DFT results

CsGaS2-mC16 / rev-vdW-DF2 / mean electron effective mass: 0.31 m_e
magnesium metavanadate (110) [#12], 13.0 Å slab / DFT (PBEsol) / ionization energy: 7.5 eV